Calculated properties

We ran r²SCAN+rVV10 on a freestanding HfO2 membrane with (100) faces and 6 cation layers, derived from the centrosymmetric Pbcn polymorph (ε_∥ = -3% (biaxial), both faces clean, (hkl) in the 4.9 × 5.7 × 5.2 Å setting) (remark: not checked against measurements; the film left that phase as it relaxed, and what it became depends on the search) and found that its distance between cation planes 1 and 2, counting inward from the surface (average of top and bottom faces) is 2.206 angstrom, its distance between cation planes 2 and 3, counting inward from the surface (average of top and bottom faces) is 2.761 angstrom and its distance between cation planes 3 and 4, counting inward from the surface (average of top and bottom faces) is 2.246 angstrom.